DFT results

| crystal | symmetry | theory | result |
|---|---|---|---|
| Tl3(CO3)F | P63/m | r²SCAN | formation energy per atom -1.39 eV per atom |
| Ta5ReRu4 | R-3m | PBE | volume 16.1 Å3/atom |